Relaxed structures from a DFT study of these cases:
- atomic N on the Mo(100) surface; 1.3 N atoms/nm²
- subsurface interstitial N under the Mo(100) surface; 1.3 N atoms/nm²
- inward diffusion of N at the Mo(100) surface; 1.3 N atoms/nm²
- outward diffusion of N at the Mo(100) surface; 1.3 N atoms/nm²
- the transition state for diffusion of N into the Mo(100) surface; 1.3 N atoms/nm²

They can include metastable forms, forms that only their symmetry keeps from distorting, and reference structures, such as a clean host or a free molecule. Many lattices were held, and may come from another functional. Learned potentials proposed many of the starting structures, and made any amorphous part.

A slab (56 Mo and 1 N atoms), relaxed in rev-vdW-DF2 with the first 16 atoms held:
57
Lattice="8.9059 0 0 0 8.9059 0 0 0 22.9" pbc="T T F"
Mo 2.227 0 5.5
Mo 6.679 0 5.5
Mo 0 2.227 5.5
Mo 4.453 2.227 5.5
Mo 2.227 4.453 5.5
Mo 6.679 4.453 5.5
Mo 0 6.679 5.5
Mo 4.453 6.679 5.5
Mo 0 0 7.074
Mo 4.453 0 7.074
Mo 2.227 2.227 7.074
Mo 6.679 2.227 7.074
Mo 0 4.453 7.074
Mo 4.453 4.453 7.074
Mo 2.227 6.679 7.074
Mo 6.679 6.679 7.074
Mo 2.224 0 8.621
Mo 6.682 0 8.62
Mo 0 2.224 8.621
Mo 4.453 2.224 8.622
Mo 2.224 4.453 8.622
Mo 6.682 4.453 8.622
Mo 0 6.682 8.621
Mo 4.453 6.682 8.622
Mo 0 0 10.235
Mo 4.453 0 10.21
Mo 2.224 2.224 10.22
Mo 6.682 2.224 10.22
Mo 0 4.453 10.21
Mo 4.453 4.453 10.2
Mo 2.223 6.682 10.22
Mo 6.682 6.682 10.22
Mo 2.212 0 11.773
Mo 6.694 0 11.772
Mo 0 2.212 11.772
Mo 4.453 2.196 11.766
Mo 2.195 4.453 11.766
Mo 6.71 4.453 11.766
Mo 0 6.693 11.773
Mo 4.453 6.71 11.766
Mo 4.452 4.453 13.214
Mo 4.454 0 13.378
Mo 2.217 2.217 13.4
Mo 6.689 2.217 13.4
Mo 0 4.453 13.379
Mo 2.217 6.689 13.402
Mo 6.689 6.689 13.4
Mo 0 0 13.455
Mo 2.346 0.001 14.785
Mo 6.567 0 14.783
Mo 8.904 2.339 14.783
Mo 4.452 2.37 14.83
Mo 2.368 4.453 14.83
Mo 6.535 4.453 14.83
Mo 4.453 6.537 14.83
Mo 8.904 6.564 14.783
N 4.451 4.454 15.366

A slab (56 Mo and 1 N atoms), relaxed in rev-vdW-DF2 with the first 16 atoms held:
57
Lattice="8.9059 0 0 0 8.9059 0 0 0 22.9" pbc="T T F"
Mo 2.227 0 5.5
Mo 6.679 0 5.5
Mo 0 2.227 5.5
Mo 4.453 2.227 5.5
Mo 2.227 4.453 5.5
Mo 6.679 4.453 5.5
Mo 0 6.679 5.5
Mo 4.453 6.679 5.5
Mo 0 0 7.074
Mo 4.453 0 7.074
Mo 2.227 2.227 7.074
Mo 6.679 2.227 7.074
Mo 0 4.453 7.074
Mo 4.453 4.453 7.074
Mo 2.227 6.679 7.074
Mo 6.679 6.679 7.074
Mo 2.225 0 8.634
Mo 6.681 0 8.633
Mo 0 2.225 8.633
Mo 4.453 2.205 8.622
Mo 2.205 4.453 8.623
Mo 6.701 4.453 8.622
Mo 0 6.681 8.634
Mo 4.453 6.7 8.623
Mo 4.453 4.453 10.015
Mo 0 0 10.233
Mo 4.453 0 10.237
Mo 2.226 2.227 10.236
Mo 6.68 2.226 10.236
Mo -0.001 4.453 10.237
Mo 2.227 6.679 10.236
Mo 6.68 6.68 10.236
Mo 2.233 0 11.793
Mo 6.672 0 11.792
Mo 0 2.233 11.793
Mo 4.452 2.284 11.837
Mo 2.283 4.453 11.838
Mo 6.622 4.453 11.836
Mo 4.453 6.622 11.838
Mo 0 6.672 11.793
N 4.452 4.453 12.022
Mo 4.452 0.001 13.349
Mo 0 4.453 13.349
Mo -0.001 0 13.423
Mo 2.231 2.23 13.464
Mo 6.675 2.231 13.464
Mo 2.231 6.675 13.465
Mo 6.675 6.674 13.463
Mo 4.453 4.453 14.01
Mo 0.004 2.27 14.81
Mo 0.004 6.642 14.81
Mo 2.263 8.902 14.81
Mo 6.636 8.901 14.81
Mo 4.453 2.019 14.904
Mo 2.016 4.45 14.905
Mo 6.888 4.453 14.903
Mo 4.455 6.891 14.904

A slab (56 Mo and 1 N atoms), relaxed in rev-vdW-DF2 with the first 16 atoms held:
57
Lattice="8.9059 0 0 0 8.9059 0 0 0 22.9" pbc="T T F"
Mo 2.227 0 5.5
Mo 6.679 0 5.5
Mo 0 2.227 5.5
Mo 4.453 2.227 5.5
Mo 2.227 4.453 5.5
Mo 6.679 4.453 5.5
Mo 0 6.679 5.5
Mo 4.453 6.679 5.5
Mo 0 0 7.074
Mo 4.453 0 7.074
Mo 2.227 2.227 7.074
Mo 6.679 2.227 7.074
Mo 0 4.453 7.074
Mo 4.453 4.453 7.074
Mo 2.227 6.679 7.074
Mo 6.679 6.679 7.074
Mo 2.225 0 8.625
Mo 6.68 0 8.625
Mo -0.001 2.225 8.628
Mo 4.452 2.225 8.623
Mo 2.225 4.453 8.609
Mo 6.686 4.453 8.62
Mo -0.001 6.681 8.629
Mo 4.452 6.681 8.623
Mo -0.001 0 10.219
Mo 4.449 0 10.205
Mo 2.221 2.215 10.227
Mo 6.682 2.226 10.209
Mo 4.456 4.453 10.189
Mo 8.901 4.453 10.233
Mo 2.221 6.691 10.227
Mo 6.682 6.68 10.209
Mo 2.241 4.452 11.681
Mo 2.216 0.001 11.794
Mo 6.676 0 11.788
Mo 0.006 2.233 11.801
Mo 4.433 2.197 11.765
Mo 6.676 4.453 11.761
Mo 0.006 6.672 11.802
Mo 4.431 6.708 11.767
Mo 6.639 2.245 13.34
Mo 4.49 4.451 13.286
Mo 6.64 6.66 13.339
Mo 0.045 0.001 13.365
Mo 4.419 0.001 13.375
Mo 2.212 2.284 13.47
Mo 0.019 4.453 13.453
Mo 2.21 6.623 13.468
N 2.083 4.452 13.808
Mo 4.414 2.177 14.845
Mo 6.848 4.452 14.839
Mo 4.418 6.73 14.848
Mo 2.341 8.891 14.805
Mo 6.888 8.903 14.812
Mo 8.575 2.118 14.881
Mo 8.576 6.792 14.883
Mo 3.239 4.46 15.42

A slab (56 Mo and 1 N atoms), relaxed in rev-vdW-DF2 with the first 16 atoms held:
57
Lattice="8.9059 0 0 0 8.9059 0 0 0 22.9" pbc="T T F"
Mo 2.227 0 5.5
Mo 6.679 0 5.5
Mo 0 2.227 5.5
Mo 4.453 2.227 5.5
Mo 2.227 4.453 5.5
Mo 6.679 4.453 5.5
Mo 0 6.679 5.5
Mo 4.453 6.679 5.5
Mo 0 0 7.074
Mo 4.453 0 7.074
Mo 2.227 2.227 7.074
Mo 6.679 2.227 7.074
Mo 0 4.453 7.074
Mo 4.453 4.453 7.074
Mo 2.227 6.679 7.074
Mo 6.679 6.679 7.074
Mo 2.212 0.014 8.63
Mo 4.411 2.214 8.605
Mo 2.268 4.465 8.605
Mo 0.012 6.719 8.606
Mo 4.467 6.665 8.629
Mo 6.667 8.866 8.606
Mo 8.885 2.247 8.652
Mo 6.7 4.432 8.652
Mo 6.428 1.983 10.228
Mo 2.231 2.234 10.228
N 7.793 3.34 10.235
Mo 4.449 4.446 10.228
Mo 0.251 4.697 10.228
Mo 2.281 6.735 10.229
Mo 6.687 6.685 10.227
Mo 4.398 8.851 10.23
Mo 8.898 8.9 10.227
Mo 2.212 0.02 11.812
Mo 4.403 2.216 11.841
Mo 8.866 2.256 11.784
Mo 6.718 4.423 11.785
Mo 2.276 4.464 11.841
Mo 0.009 6.722 11.835
Mo 4.467 6.66 11.812
Mo 6.67 8.864 11.835
Mo 0.027 0.014 13.407
Mo 2.186 2.227 13.417
Mo 6.64 2.199 13.412
Mo 0.039 4.481 13.412
Mo 4.494 4.453 13.418
Mo 2.221 6.693 13.407
Mo 6.652 6.666 13.408
Mo 4.457 8.893 13.407
Mo 8.726 2.228 14.797
Mo 6.859 4.451 14.798
Mo 8.684 6.689 14.844
Mo 6.902 8.897 14.844
Mo 4.226 2.222 14.853
Mo 2.452 4.459 14.853
Mo 4.231 6.689 14.863
Mo 2.447 8.899 14.863

A slab (56 Mo and 1 N atoms), relaxed in rev-vdW-DF2 with the first 16 atoms held:
57
Lattice="8.9059 0 0 0 8.9059 0 0 0 22.9" pbc="T T F"
Mo 2.227 0 5.5
Mo 6.679 0 5.5
Mo 0 2.227 5.5
Mo 4.453 2.227 5.5
Mo 2.227 4.453 5.5
Mo 6.679 4.453 5.5
Mo 0 6.679 5.5
Mo 4.453 6.679 5.5
Mo 0 0 7.074
Mo 4.453 0 7.074
Mo 2.227 2.227 7.074
Mo 6.679 2.227 7.074
Mo 0 4.453 7.074
Mo 4.453 4.453 7.074
Mo 2.227 6.679 7.074
Mo 6.679 6.679 7.074
Mo 6.683 0 8.369
Mo 0.006 2.233 8.641
Mo 4.444 2.236 8.637
Mo 0.006 6.673 8.641
Mo 4.444 6.67 8.637
Mo 2.225 0 8.657
Mo 2.225 4.453 8.653
Mo 6.683 4.453 8.661
Mo 2.224 2.215 10.244
Mo 8.892 4.453 10.244
Mo 2.224 6.691 10.244
Mo 4.495 0 10.27
N 6.674 0 10.311
Mo 8.861 0 10.263
Mo 6.674 2.186 10.272
Mo 4.463 4.453 10.252
Mo 6.674 6.72 10.271
Mo 2.236 0 11.824
Mo 2.224 4.453 11.81
Mo 6.68 4.453 11.842
Mo 4.439 2.236 11.863
Mo 8.9 2.236 11.873
Mo 4.439 6.67 11.863
Mo 8.9 6.67 11.873
Mo 6.693 0 12.255
Mo 2.208 2.233 13.419
Mo 0.024 4.453 13.424
Mo 4.46 4.453 13.426
Mo 2.209 6.673 13.418
Mo 0.105 0 13.492
Mo 4.428 0 13.498
Mo 6.639 2.266 13.519
Mo 6.639 6.64 13.519
Mo 2.397 0 14.89
Mo 8.705 2.242 14.922
Mo 4.206 2.254 14.903
Mo 2.423 4.452 14.863
Mo 6.934 4.453 14.917
Mo 4.206 6.653 14.903
Mo 8.705 6.665 14.922
Mo 7.06 8.904 15.028

A slab (56 Mo and 1 N atoms), relaxed in rev-vdW-DF2 with the first 16 atoms held:
57
Lattice="8.9059 0 0 0 8.9059 0 0 0 22.9" pbc="T T F"
Mo 2.227 0 5.5
Mo 6.679 0 5.5
Mo 0 2.227 5.5
Mo 4.453 2.227 5.5
Mo 2.227 4.453 5.5
Mo 6.679 4.453 5.5
Mo 0 6.679 5.5
Mo 4.453 6.679 5.5
Mo 0 0 7.074
Mo 4.453 0 7.074
Mo 2.227 2.227 7.074
Mo 6.679 2.227 7.074
Mo 0 4.453 7.074
Mo 4.453 4.453 7.074
Mo 2.227 6.679 7.074
Mo 6.679 6.679 7.074
Mo 2.223 0.009 8.623
Mo 4.444 2.229 8.623
Mo 8.884 2.209 8.611
Mo 2.248 4.47 8.611
Mo 6.688 4.451 8.623
Mo 0.003 6.67 8.622
Mo 4.462 6.689 8.622
Mo 6.671 8.896 8.622
Mo 4.438 0.015 10.219
Mo 6.638 2.215 10.198
Mo 2.195 2.257 10.229
Mo 0.032 4.423 10.229
Mo 4.494 4.465 10.198
Mo 2.238 6.716 10.202
Mo 6.695 6.665 10.218
Mo 8.895 8.869 10.202
N 1.113 3.34 11.689
Mo 8.646 1.979 11.832
Mo 4.448 2.239 11.803
Mo 6.684 4.44 11.802
Mo 2.486 4.701 11.831
Mo 0.011 6.684 11.799
Mo 4.505 6.737 11.801
Mo 6.627 8.849 11.801
Mo 2.216 8.901 11.799
Mo 2.186 2.264 13.343
Mo 0.04 4.415 13.343
Mo 4.454 0.003 13.403
Mo 6.586 2.194 13.435
Mo 4.546 4.484 13.434
Mo 2.22 6.745 13.441
Mo 6.678 6.677 13.402
Mo 0.007 8.84 13.441
Mo 2.391 0.151 14.833
Mo 8.66 2.129 14.833
Mo 4.171 2.239 14.842
Mo 6.96 4.443 14.842
Mo 2.471 4.551 14.833
Mo 8.741 6.529 14.834
Mo 4.283 6.698 14.847
Mo 6.852 8.885 14.848

A slab (56 Mo and 1 N atoms), relaxed in rev-vdW-DF2 with the first 16 atoms held:
57
Lattice="8.9059 0 0 0 8.9059 0 0 0 22.9" pbc="T T F"
Mo 2.227 0 5.5
Mo 6.679 0 5.5
Mo 0 2.227 5.5
Mo 4.453 2.227 5.5
Mo 2.227 4.453 5.5
Mo 6.679 4.453 5.5
Mo 0 6.679 5.5
Mo 4.453 6.679 5.5
Mo 0 0 7.074
Mo 4.453 0 7.074
Mo 2.227 2.227 7.074
Mo 6.679 2.227 7.074
Mo 0 4.453 7.074
Mo 4.453 4.453 7.074
Mo 2.227 6.679 7.074
Mo 6.679 6.679 7.074
Mo 0.038 2.239 8.604
Mo 2.242 4.437 8.63
Mo 6.693 4.493 8.604
Mo 4.439 6.639 8.604
Mo 8.89 6.695 8.63
Mo 2.189 8.893 8.604
Mo 6.659 0.021 8.652
Mo 4.474 2.205 8.652
Mo 0.007 0.008 10.229
N 5.566 1.113 10.239
Mo 2.219 2.218 10.229
Mo 6.923 2.479 10.23
Mo 0.054 4.506 10.229
Mo 4.459 4.457 10.226
Mo 2.173 6.627 10.229
Mo 6.673 6.675 10.226
Mo 4.209 8.654 10.23
Mo 6.656 0.031 11.781
Mo 0.04 2.241 11.838
Mo 4.476 2.195 11.782
Mo 2.248 4.431 11.811
Mo 6.701 4.504 11.837
Mo 4.431 6.628 11.838
Mo 8.885 6.701 11.81
Mo 2.187 8.892 11.838
Mo 0.01 0.005 13.417
Mo 2.216 2.222 13.418
Mo 6.678 2.245 13.404
Mo 4.48 4.438 13.41
Mo 0.034 4.466 13.409
Mo 2.193 6.667 13.409
Mo 6.652 6.694 13.41
Mo 4.455 8.888 13.404
Mo 4.277 2.234 14.81
Mo 2.449 4.435 14.847
Mo 8.684 6.698 14.847
Mo 6.856 8.898 14.811
Mo 8.689 2.234 14.851
Mo 6.909 4.451 14.855
Mo 4.223 6.681 14.855
Mo 2.444 8.897 14.851

A slab (56 Mo and 1 N atoms), relaxed in rev-vdW-DF2 with the first 16 atoms held:
57
Lattice="8.9059 0 0 0 8.9059 0 0 0 22.9" pbc="T T F"
Mo 2.227 0 5.5
Mo 6.679 0 5.5
Mo 0 2.227 5.5
Mo 4.453 2.227 5.5
Mo 2.227 4.453 5.5
Mo 6.679 4.453 5.5
Mo 0 6.679 5.5
Mo 4.453 6.679 5.5
Mo 0 0 7.074
Mo 4.453 0 7.074
Mo 2.227 2.227 7.074
Mo 6.679 2.227 7.074
Mo 0 4.453 7.074
Mo 4.453 4.453 7.074
Mo 2.227 6.679 7.074
Mo 6.679 6.679 7.074
Mo 2.23 0.002 8.611
Mo 6.677 0.001 8.629
Mo 4.455 2.226 8.629
Mo 8.902 2.224 8.611
Mo 2.227 4.452 8.622
Mo 6.678 4.451 8.62
Mo 0 6.68 8.622
Mo 4.454 6.682 8.62
Mo 8.905 0.002 10.215
Mo 2.227 2.224 10.214
Mo 8.899 4.447 10.197
Mo 4.457 4.453 10.207
Mo 2.233 6.685 10.196
Mo 6.675 6.679 10.207
Mo 4.456 0.003 10.253
Mo 6.676 2.223 10.253
Mo 2.236 0 11.724
Mo 8.898 2.226 11.724
Mo 6.685 4.436 11.748
Mo 4.447 6.696 11.749
Mo 6.687 0.01 11.792
Mo 4.446 2.217 11.791
Mo 2.214 4.456 11.777
Mo 0.011 6.676 11.777
Mo 4.468 4.434 13.322
Mo 8.867 4.405 13.331
Mo 2.264 6.727 13.331
Mo 6.664 6.697 13.322
Mo 0.024 0.015 13.367
Mo 2.201 2.212 13.365
Mo 4.444 0.009 13.492
Mo 6.687 2.217 13.492
Mo 0.059 2.248 14.755
Mo 6.706 4.751 14.831
Mo 4.425 6.378 14.832
Mo 2.168 8.884 14.754
N 5.568 1.114 14.917
Mo 4.183 2.508 14.918
Mo 2.119 4.686 14.862
Mo 0.112 6.443 14.863
Mo 6.947 8.621 14.918

A slab (56 Mo and 1 N atoms), relaxed in rev-vdW-DF2 with the first 16 atoms held:
57
Lattice="8.9059 0 0 0 8.9059 0 0 0 22.9" pbc="T T F"
Mo 2.227 0 5.5
Mo 6.679 0 5.5
Mo 0 2.227 5.5
Mo 4.453 2.227 5.5
Mo 2.227 4.453 5.5
Mo 6.679 4.453 5.5
Mo 0 6.679 5.5
Mo 4.453 6.679 5.5
Mo 0 0 7.074
Mo 4.453 0 7.074
Mo 2.227 2.227 7.074
Mo 6.679 2.227 7.074
Mo 0 4.453 7.074
Mo 4.453 4.453 7.074
Mo 2.227 6.679 7.074
Mo 6.679 6.679 7.074
Mo 6.685 0.006 8.618
Mo 0.005 2.231 8.637
Mo 4.454 2.223 8.613
Mo 2.222 4.448 8.637
Mo 6.678 4.457 8.613
Mo 4.447 6.673 8.618
Mo 8.901 6.681 8.612
Mo 2.231 8.904 8.612
Mo 0.01 0.02 10.21
Mo 2.238 2.215 10.226
Mo 6.7 2.236 10.211
Mo 4.433 4.443 10.211
Mo 8.894 4.465 10.226
Mo 2.217 6.659 10.21
Mo 6.668 6.69 10.206
Mo 4.464 8.896 10.206
Mo 4.49 2.199 11.737
Mo 6.642 4.481 11.737
Mo 8.878 6.715 11.736
Mo 2.254 8.87 11.736
Mo 6.698 0.018 11.776
Mo 0.039 2.264 11.836
Mo 2.188 4.416 11.836
Mo 4.435 6.661 11.776
Mo 2.484 1.975 13.438
Mo 6.677 2.271 13.352
Mo 4.456 4.408 13.352
Mo 8.648 4.705 13.438
Mo 2.183 6.687 13.353
Mo 6.614 6.747 13.402
Mo 4.519 8.838 13.402
Mo 0.044 8.899 13.352
N 1.113 3.34 13.579
Mo 6.876 0.218 14.839
Mo 4.581 2.066 14.829
Mo 8.823 2.114 14.788
Mo 2.309 4.567 14.789
Mo 6.552 4.616 14.83
Mo 4.257 6.461 14.839
Mo 8.755 6.792 14.826
Mo 2.377 8.794 14.825
